Calculated properties

Formula  Symmetry  Method  Mean electron mass [electron masses]
MnSe4V2  C2/m, #12  DFT-r2SCAN  4.40
AsFO  P21/c, #14  r2SCAN+rVV10  1.10
Sr2Bi2S5  P-3m1  r2SCAN+rVV10  0.41
AgBr4Y  C2/m, #12  r2SCAN+rVV10  1.10